Calculated properties

Formula  Space group  System  Functional  Result  expt.
Zn₃Hg₃CdTe₇  R3m  -  HISS  calculated largest energy gap near the Fermi level 1.021 eV; calculated E_LUMO − E_HOMO 1.021 eV  -
AlHg₂AgS₄  I4̄2m  Ag-site Cd, 1 of 5 replaced  r2SCAN meta-GGA  calculated largest energy gap near the Fermi level 0.796 eV; calculated E_LUMO − E_HOMO 0.000 eV  -
Hg₆SSe₅  Cm  neutral Se self-interstitial, 24-atom supercell  HSE06 hybrid DFT  calculated largest energy gap near the Fermi level 0.392 eV; calculated E_LUMO − E_HOMO 0.392 eV  -
CdAg₂SiS₂Se₂  C2  -  HSE12  calculated largest energy gap near the Fermi level 2.062 eV; calculated E_LUMO − E_HOMO 2.062 eV  -
ScInAlN3  P3m1  neutral Sc-on-In antisite (site 1 of 2), 36-atom cell  HSE06 hybrid DFT  calculated largest energy gap near the Fermi level 2.561 eV; calculated E_LUMO − E_HOMO 2.561 eV  -
t-ZrO₂  -  Zr-site Rh, 1 of 16 replaced  HSE06 hybrid DFT  calculated largest energy gap near the Fermi level 2.398 eV; calculated E_LUMO − E_HOMO 2.398 eV; cell spin magnetic moment 1 μ_B; largest local spin magnetic moment μ_spin 0.640 μ_B  undoped ZrO2 (tetragonal, P42/nmc): band gap 5.8 eV
GeSb2Te4  R3m  W substituting for Sb (site 2 of 2), 1 in 8  MN15  calculated largest energy gap near the Fermi level 1.499 eV; calculated E_LUMO − E_HOMO 1.499 eV; cell spin magnetic moment 3 μ_B; largest local spin magnetic moment μ_spin 2.239 μ_B  -
KTe₃O₆F  R3̄  -  DD-r²SCANH  calculated largest energy gap near the Fermi level 5.561 eV; calculated E_LUMO − E_HOMO 5.561 eV  -